First-principles data

Crystal & Space group & Functional & net spin moment [μB per atom] \\
\hline
ZrTiTa4O8N4 & P-1 & r2SCANh & 0.00 \\
inverse perovskite barium lithium fluoride & - & DFT-r2SCAN & 0.00 \\
TlCrSnS4 & Pm & r2SCAN+rVV10 & 0.00 \\
MnFeSi2 & P21 & DFT-r2SCAN & 0.78 \\
Cs3MgTiBr9 & P6322 & DFT-r2SCAN & 0.00 \\
CsSrBi & P4/nmm & DFT-r2SCAN & 0.00 \\
VW2B3 & Cmcm & r2SCAN+D4 & 0.00 \\
ZnGa2Te2Se2 & C2 & r2SCAN+rVV10 & 0.00 \\